Calculated properties

ordered YAl0.25In0.75O3 (P-1) by evGW0@r²SCAN => calculated min. direct gap 5.083 eV